First-principles data

According to r²SCAN+rVV10, a (001)-oriented surface of SbBr (P2₁/m) has a γ_surf of 0.14 J m-2.
At the r²SCAN level, a (113)-oriented surface of NaInS₂ (P4̄m2) shows a γ_surf of 0.50 J m-2.
According to r²SCAN, the (01-1) surface of TiNb4Te2S6 (P-1) has a γ_surf of 0.42 J m-2.
According to r²SCAN, a (210)-oriented surface of Fe₂VGa (Fm3̄m) has a γ_surf of 2.39 J m-2.
According to r²SCAN, a (001)-oriented surface of SrMn₂Co₂Al₂Ge₂ (I4mm) has a γ_surf of 0.98 J m-2.
According to r²SCAN+U+rVV10, the (010) surface of FeWBr3Cl3 (Pmma) (remark: perhaps lowered by a distortion) has a γ_surf of 0.11 J m-2.
At the r²SCAN level, a (101̄0)-oriented surface of ZnGaAsPo (P6₃mc) shows a γ_surf of 0.43 J m-2.
According to r²SCAN, a (011̄1)-oriented surface of ZrMnAs₂ (P3̄m1) has a γ_surf of 0.58 J m-2.
According to r²SCAN, a (011)-oriented surface of Ni₁₃Pt₂ (P1̄) has a γ_surf of 2.03 J m-2.
At the r²SCAN level, a (010)-oriented surface of Mn₅Co₂Al (Pmn2₁) shows a γ_surf of 1.92 J m-2.
At the r²SCAN level, a (310)-oriented surface of Ga₂O₃ (Im3̄m) shows a γ_surf of 0.85 J m-2.
At the PBEsol level, the (10-10) surface of NbWFe4 (P63mc) shows a γ_surf of 3.37 J m-2.
According to r²SCAN, a (101̄1)-oriented surface of Cs₁₂BaI₁₄ (R3̄) has a γ_surf of 0.14 J m-2.
According to r²SCAN, the (102) surface of Mg4(CN2)N2 (Pnma) has a γ_surf of 1.30 J m-2.
According to r²SCAN, a (111)-oriented surface of Ta₁₄NbRh (Cmmm) has a γ_surf of 2.58 J m-2.
At the r²SCAN level, a (0001)-oriented surface of MnCr₆VTe₁₂ (P312) shows a γ_surf of 0.35 J m-2.
According to r²SCAN+rVV10, the (310) surface of beta-B2O3 (Cmc21) has a γ_surf of 1.08 J m-2. In experiments on B2O3 (phase not stated), the mean surface energy is 0.096 J/m² (solid).
According to r²SCAN, a (112̄1)-oriented surface of ZnGa₂S₄ (P3̄m1) (remark: perhaps lowered by a distortion) has a γ_surf of 0.13 J m-2.
According to r²SCAN, a (301)-oriented surface of KCo₃Ru₄O₁₂ (Im3̄) has a γ_surf of 1.52 J m-2.
At the r²SCAN level, the (0001) surface of Mn4Fe3Se8 (P-3m1) shows a γ_surf of 0.50 J m-2.
At the r²SCAN level, a (102)-oriented surface of Cs₂SbCl₆ (I4₁/amd) shows a γ_surf of 0.12 J m-2.
According to PBEsol, the (110) surface of TiW2Co (Fm-3m) has a γ_surf of 2.62 J m-2.
According to r²SCAN, a (102)-oriented surface of Cr₄CoAl₃ (P4/mmm) has a γ_surf of 2.18 J m-2.
According to r²SCAN, a (101)-oriented surface of YMn₄Al₈ (I4/mmm) has a γ_surf of 1.64 J m-2.
At the PBEsol level, a (101̄0)-oriented surface of Sc₂Fe₃Si (P6₃/mmc) shows a γ_surf of 2.36 J m-2.
At the r²SCAN level, a (101)-oriented surface of BaCrS₃ (Immm) shows a γ_surf of 0.16 J m-2.
According to r²SCAN, a (100)-oriented surface of TaNb₇Mn₁₆Sn₈ (Fm3̄m) has a γ_surf of 1.49 J m-2.
According to r²SCAN, the (221) surface of ClF5 (Cmc21) has a γ_surf of 0.03 J m-2.
At the r²SCAN level, a (010)-oriented surface of HfTi₅Cr₆Ge₆ (P2₁/m) shows a γ_surf of 1.92 J m-2.
At the r²SCAN level, a (001)-oriented surface of CrMn₂Co₃B₃ (Pmma) shows a γ_surf of 2.81 J m-2.
At the r²SCAN level, a (101)-oriented surface of Ta₅Re₂Os₈Al₅ (P4/mmm) shows a γ_surf of 3.22 J m-2.
At the r²SCAN+rVV10 level, a (011)-oriented surface of Na₂Mg(SO₃)₂·2H₂O (P1̄) shows a γ_surf of 0.43 J m-2.